Computed values

## Mn2O5P (C2/c)
r²SCAN+U results
mean atomic volume: 11.3 Å³ per atom